the gas-phase dissociation GeMe2(NH2)2 → GeMe2(NH2) + NH2 by ωB97M-V//ωB97X-D3(BJ) (remark: not checked against measurements) → bond dissociation energy at 0 K 3.72 eV
amorphous phase of In-Ga-Zn-O with 1:2:1 cation stoichiometry, O atom (bonded to 2 In and 1 Ga; 3.19 Å from the defect) at interstitial H (charge +1; as a hydroxyl; nearest metals Ga at 2.5 Å, In at 2.7 Å, Zn at 2.7 Å, In at 2.9 Å and Ga at 2.9 Å) by HSE06 on r2SCAN geometries (remark: such values missed their lab check; a learned potential made the glass) → quadrupole coupling C_Q of ¹⁷O -4.30 MHz